Relaxed structures from a DFT study of interstitial P in GaP (F-43m)

They can include metastable forms, forms that only their symmetry keeps from distorting, and reference structures, such as a clean host or a free molecule. Many lattices were held, and may come from another functional. Learned potentials proposed many of the starting structures, and made any amorphous part.

A supercell with the defect (32 Ga and 33 P atoms, net moment 1 μB), relaxed in r2SCAN:
65
Lattice="0 0 10.9039 0 10.9039 0 -10.9039 0 0" pbc="T T T"
Ga -5.458 0.005 0.006
Ga -2.738 2.719 0.019
Ga -5.45 5.445 0.007
Ga -0.003 5.462 0.006
Ga -2.728 8.176 0.014
Ga -10.888 10.857 0.049
P -6.77 4.065 1.318
P -9.524 6.833 1.342
P -4.088 1.35 1.378
P -9.553 1.365 1.373
P -1.36 4.091 1.363
P -4.078 6.797 1.372
P -6.813 9.54 1.362
P -1.37 9.524 1.367
Ga -8.056 5.49 2.607
Ga -8.171 0.015 2.717
Ga -5.443 2.721 2.733
Ga -10.891 2.762 2.741
Ga -2.703 5.445 2.739
Ga -10.883 8.213 2.695
Ga -5.43 8.185 2.713
Ga -2.71 10.887 2.725
P -9.378 4.151 3.925
P -1.361 6.888 4.042
P -6.815 1.362 4.091
P -1.382 1.365 4.083
P -4.084 4.092 4.108
P -6.791 6.834 4.07
P -4.088 9.54 4.079
P -9.537 9.563 4.083
Ga -10.624 5.752 5.219
Ga -0.006 0.019 5.448
Ga -8.185 2.756 5.428
Ga -5.461 5.46 5.449
Ga -8.145 8.219 5.429
Ga -5.502 10.847 5.437
Ga -2.888 2.579 5.455
Ga -2.722 8.203 5.451
P -0.419 3.745 5.85
P -4.199 1.253 6.84
P -9.53 1.36 6.826
P -6.816 4.091 6.81
P -4.105 6.844 6.8
P -9.471 6.91 6.832
P -6.822 9.529 6.818
P -1.368 9.56 6.814
P -1.907 3.701 7.341
Ga -5.477 2.72 8.185
Ga -8.183 5.446 8.161
Ga -5.471 8.178 8.181
Ga -0.002 8.218 8.172
Ga -8.176 10.899 8.168
Ga -2.749 10.879 8.198
Ga -10.9 2.593 8.323
Ga -2.833 5.573 8.291
P -6.829 1.355 9.546
P -9.561 4.096 9.536
P -6.815 6.799 9.54
P -9.533 9.549 9.543
P -1.384 1.261 9.641
P -4.127 4.081 9.575
P -1.345 6.848 9.551
P -4.106 9.521 9.559
Ga -8.194 2.72 10.898
Ga -8.168 8.186 10.883

A supercell with the defect (32 Ga and 33 P atoms, net moment 1 μB), relaxed in HSE06:
65
Lattice="0 0 10.9039 0 10.9039 0 -10.9039 0 0" pbc="T T T"
Ga -5.457 0.005 0.006
Ga -2.736 2.72 0.016
Ga -5.447 5.445 0.004
Ga -0.002 5.462 0.007
Ga -2.729 8.176 0.013
Ga -10.89 10.857 0.052
P -6.769 4.065 1.315
P -9.526 6.834 1.342
P -9.554 1.367 1.375
P -4.089 1.352 1.377
P -1.361 4.091 1.362
P -4.079 6.799 1.371
P -6.814 9.541 1.362
P -1.372 9.523 1.368
Ga -8.054 5.493 2.605
Ga -8.173 0.014 2.718
Ga -5.445 2.72 2.733
Ga -10.893 2.764 2.745
Ga -2.704 5.444 2.738
Ga -10.887 8.211 2.699
Ga -5.433 8.185 2.714
Ga -2.712 10.888 2.725
P -9.376 4.154 3.923
P -1.363 6.886 4.044
P -6.818 1.363 4.092
P -1.383 1.366 4.083
P -4.087 4.093 4.106
P -6.793 6.835 4.071
P -4.09 9.541 4.079
P -9.539 9.564 4.084
Ga -10.625 5.744 5.222
Ga -0.005 0.022 5.45
Ga -2.896 2.575 5.449
Ga -8.188 2.758 5.429
Ga -5.461 5.46 5.45
Ga -8.149 8.218 5.431
Ga -5.504 10.846 5.438
Ga -2.722 8.205 5.451
P -0.414 3.726 5.846
P -4.2 1.251 6.84
P -9.531 1.363 6.827
P -6.815 4.091 6.81
P -4.104 6.844 6.799
P -9.473 6.907 6.835
P -6.824 9.527 6.82
P -1.367 9.561 6.813
P -1.906 3.69 7.338
Ga -5.472 2.721 8.184
Ga -8.181 5.445 8.163
Ga -5.468 8.178 8.182
Ga -0.001 8.22 8.174
Ga -8.175 10.901 8.168
Ga -2.746 10.882 8.197
Ga -10.895 2.592 8.329
Ga -2.825 5.572 8.283
P -6.828 1.358 9.546
P -9.559 4.098 9.538
P -6.815 6.8 9.541
P -9.533 9.553 9.544
P -1.383 1.261 9.641
P -4.12 4.084 9.57
P -1.344 6.849 9.551
P -4.105 9.523 9.557
Ga -8.192 2.72 10.9
Ga -8.169 8.187 10.884

A supercell with the defect (32 Ga and 33 P atoms, net moment 1 μB), relaxed in PBEsol:
65
Lattice="0 0 10.9039 0 10.9039 0 -10.9039 0 0" pbc="T T T"
Ga -5.454 0.008 0.006
Ga -2.734 2.723 0.005
Ga -5.449 5.441 0.007
Ga -0.003 5.464 0.007
Ga -2.73 8.181 0.013
Ga -10.892 10.863 0.044
P -6.776 4.066 1.321
P -9.526 6.831 1.346
P -9.555 1.367 1.371
P -4.081 1.354 1.373
P -1.362 4.091 1.359
P -4.081 6.8 1.368
P -6.813 9.542 1.361
P -1.37 9.523 1.369
Ga -8.07 5.481 2.619
Ga -8.174 0.014 2.716
Ga -5.444 2.719 2.728
Ga -10.895 2.762 2.738
Ga -2.705 5.448 2.732
Ga -10.887 8.204 2.703
Ga -5.436 8.183 2.711
Ga -2.706 10.891 2.725
P -9.401 4.14 3.945
P -6.815 1.361 4.088
P -1.378 1.374 4.086
P -4.091 4.102 4.098
P -6.799 6.832 4.069
P -1.362 6.873 4.055
P -4.09 9.54 4.071
P -9.54 9.562 4.082
Ga -10.646 5.721 5.262
Ga -0.005 0.018 5.447
Ga -2.896 2.589 5.437
Ga -8.184 2.75 5.429
Ga -5.464 5.463 5.448
Ga -8.154 8.214 5.43
Ga -2.725 8.206 5.446
Ga -5.503 10.84 5.434
P -0.395 3.678 5.896
P -9.517 1.347 6.823
P -4.198 1.254 6.827
P -6.816 4.092 6.807
P -9.475 6.909 6.843
P -4.109 6.853 6.794
P -6.822 9.522 6.815
P -1.368 9.56 6.809
P -1.96 3.672 7.368
Ga -5.466 2.724 8.176
Ga -8.175 5.451 8.165
Ga -5.467 8.183 8.184
Ga 0.001 8.229 8.176
Ga -8.164 10.895 8.172
Ga -2.744 10.889 8.188
Ga -10.87 2.617 8.302
Ga -2.824 5.594 8.282
P -6.819 1.36 9.542
P -9.551 4.107 9.54
P -6.81 6.803 9.543
P -9.529 9.553 9.548
P -1.373 1.277 9.619
P -4.119 4.089 9.562
P -1.34 6.858 9.554
P -4.1 9.53 9.555
Ga -8.191 2.717 10.896
Ga -8.168 8.185 10.888

A supercell with the defect (32 Ga and 33 P atoms, net moment 1 μB), relaxed in RPBE:
65
Lattice="0 0 10.9039 0 10.9039 0 -10.9039 0 0" pbc="T T T"
Ga -5.454 0.008 0.005
Ga -2.734 2.725 0.003
Ga -5.449 5.443 0.006
Ga -0.003 5.463 0.007
Ga -2.731 8.179 0.011
Ga -10.888 10.858 0.052
P -6.774 4.063 1.32
P -9.526 6.832 1.345
P -9.553 1.369 1.374
P -4.082 1.356 1.371
P -1.361 4.091 1.359
P -4.081 6.8 1.369
P -6.813 9.542 1.361
P -1.371 9.518 1.37
Ga -8.066 5.486 2.614
Ga -8.173 0.014 2.716
Ga -5.443 2.719 2.73
Ga -10.894 2.765 2.741
Ga -2.706 5.446 2.733
Ga -10.887 8.202 2.706
Ga -5.436 8.184 2.711
Ga -2.709 10.889 2.719
P -9.397 4.148 3.943
P -6.816 1.362 4.089
P -1.38 1.367 4.078
P -4.089 4.101 4.1
P -6.798 6.833 4.07
P -1.367 6.873 4.055
P -4.09 9.542 4.071
P -9.54 9.562 4.082
Ga -10.651 5.724 5.262
Ga -0.004 0.021 5.446
Ga -2.895 2.583 5.433
Ga -8.187 2.753 5.429
Ga -5.464 5.462 5.448
Ga -8.156 8.212 5.429
Ga -2.725 8.21 5.445
Ga -5.507 10.839 5.432
P -0.412 3.678 5.887
P -9.516 1.348 6.824
P -4.199 1.251 6.829
P -6.815 4.09 6.809
P -9.477 6.907 6.847
P -4.109 6.854 6.79
P -6.824 9.52 6.817
P -1.367 9.562 6.809
P -1.957 3.671 7.375
Ga -5.462 2.727 8.178
Ga -8.175 5.449 8.166
Ga -5.467 8.182 8.184
Ga 0.001 8.231 8.176
Ga -8.163 10.897 8.172
Ga -2.743 10.89 8.19
Ga -10.872 2.607 8.311
Ga -2.819 5.602 8.276
P -6.818 1.362 9.542
P -9.551 4.105 9.54
P -6.811 6.802 9.543
P -9.528 9.555 9.548
P -1.373 1.269 9.629
P -4.115 4.094 9.562
P -1.336 6.86 9.553
P -4.101 9.528 9.555
Ga -8.191 2.718 10.896
Ga -8.168 8.186 10.886
